Calculated properties

crystal, symmetry, method, remark, result
Na5Li(O2)(SO4)2, I4mm, r2SCAN, -, mass density 2.59 g/cm^3; cohesive energy 4.09 eV atom⁻¹
MgNi7Hf4O16, R-3m, HSE06, the magnetic order is undecided, magnetization M 0.50 μB per atom